rhombohedral Pd4Pt3 (space group R3) / PET-OMat-S (machine-learned potential) / bulk modulus K: 199 GPa
orthorhombic Au7PtHf (space group Imm2) / r2SCAN meta-GGA / bulk modulus K: 154 GPa
hexagonal MoTaC2 (space group P-6m2) / MACE-MPA-0 (machine-learned potential) / bulk modulus K: 361 GPa
rhombohedral Cr2Ti2C3 (space group R-3m) / PET-OMat-S (machine-learned potential) (remark: doubtful: the cell is unstable against strain in DFT) / bulk modulus K: 168 GPa
rhombohedral Al3In4P6Sb (space group R3m), in the In4Ga3P6Sb lattice / PET-OMat-S (machine-learned potential) / bulk modulus K: 61 GPa
trigonal ordered Ga0.5Al0.5As0.5Sb0.5 (space group P3m1), in the GaAlPSb lattice / DFT (PBEsol) / bulk modulus K: 74 GPa
cubic Ir3Fe (space group Pm-3m) / DFT (PBEsol) / bulk modulus K: 363 GPa
hexagonal BaS (space group P6_3/mmc) / HSE06 hybrid DFT / bulk modulus K: 43 GPa [measured: BaS (Fm-3m): bulk modulus 55.1 GPa (powder, isothermal, pressure derivative assumed 5.5, static compression)]
orthorhombic Au5PtCoFe (space group Pmm2) / EAM (force field) / bulk modulus K: 184 GPa
TaW5Ti (space group Fmm2) / EAM (force field) / bulk modulus K: 245 GPa
rhombohedral AlCd3ScO6 (space group R3m) / MACE-MPA-0 (machine-learned potential) / bulk modulus K: 125 GPa
orthorhombic Cu7Pt2 (space group Immm) / MACE-MPA-0 (machine-learned potential) / bulk modulus K: 154 GPa
tetragonal Al2Ni3Mn (space group P4/mmm) / SevenNet-l3i5 (machine-learned potential) / bulk modulus K: 123 GPa
monoclinic Rh4AgPt3 (space group P2/m) / PET-OMat-S (machine-learned potential) / bulk modulus K: 214 GPa
tetragonal SnPt6Ta (space group P4/mmm) / HSE06 hybrid DFT / bulk modulus K: 243 GPa
tetragonal AuOsSc2 (space group P4/mmm) / HSEsol / bulk modulus K: 144 GPa
tetragonal RuMnV4 (space group P4/mmm) / MACE-MPA-0 (machine-learned potential) / bulk modulus K: 252 GPa
SnB2ZrO6 (space group R-3) / MACE-MPA-0 (machine-learned potential) / bulk modulus K: 103 GPa
monoclinic NiCo3Fe (space group P2_1/m) / MACE-MPA-0 (machine-learned potential) / bulk modulus K: 174 GPa
monoclinic W2HfN3 (space group P2_1/m) / DFT (PBEsol) / bulk modulus K: 332 GPa
rhombohedral ordered TaSe0.75S1.25 (space group R3m) / rVV10 / bulk modulus K: 44 GPa
orthorhombic CoLiN (space group Pmn2_1) / SevenNet-0 (machine-learned potential) / bulk modulus K: 110 GPa
tetragonal AlMg3Ba4 (space group P4/mmm) / PET-OMAD-S (machine-learned potential) / bulk modulus K: 18 GPa
orthorhombic Zn2PbO3 (space group Immm) / DFT (PBEsol) / bulk modulus K: 137 GPa
tetragonal ordered Cd0.2Mg0.8O (space group I4/mmm) / SevenNet-0 (machine-learned potential) / bulk modulus K: 154 GPa
rhombohedral ordered Mg0.8Cd0.2S0.6Se0.4 (space group R3m) / PET-MAD-S 1.6 (machine-learned potential) / bulk modulus K: 74 GPa
rhombohedral CdIn2CaCl6 (space group R3) / PET-OMAD-S (machine-learned potential) / bulk modulus K: 26 GPa
tetragonal Ga3Cu2Fe (space group P4/mmm) / DFT (PBEsol) / bulk modulus K: 142 GPa
tetragonal Mo8V (space group I4/mmm) / DFT (PBEsol) / bulk modulus K: 272 GPa
cubic perovskite TlNiF3 (space group Pm-3m) / MACE-MPA-0 (machine-learned potential) (remark: not the ground state) / bulk modulus K: 72 GPa
rhombohedral Al6N5Sb (space group R3) / r2SCAN meta-GGA / bulk modulus K: 150 GPa
tetragonal NbBiO4 (space group I4_1/amd) / PET-MAD-S 1.6 (machine-learned potential) / bulk modulus K: 114 GPa